Simulation summary

At the SevenNet-0 (machine-learned potential) level, a neutral missing oxygen atom (site 3 of 3) in KH3Cu2P2O8F2 (C2/m) (36-atom simulation cell, with respect to the elemental phases) shows a formation enthalpy of 3.36 eV.